crystal & case & theory & remark & mean N-Si ICOHP for added N bonded to 3 Si [eV] & ICOBI-derived mean bond order of N–Si bonds formed by added N having 3 Si in the first coordination shell \\
\hline
initially bare Si-Co-Si-trilayer-terminated CoSi2(111) after adsorption of 12.8 N per nm² & surface area of 1.10 nm² per cell & r²SCAN+rVV10 & a rebuilt layer, which a real surface needn't reach; from a provisional projection & -7.70 & 0.78 \\